formula & symmetry & method & remark & result \\
\hline
orthorhombic F6 Mn1 Pu1 & Cmcm, No. 63 & r2SCAN+U & the magnetic order is undecided & maximum local magnetic moment 4.18 μB; magnetization 0.63 T; lowest energy among non-FM spin configurations, referenced to FM 1 meV per magnetic atom \\
orthorhombic K1 Sc1 Se4 Sr2 & Cmmm, No. 65 & DFT-r2SCAN & - & net spin moment 0.00 μ_B/atom \\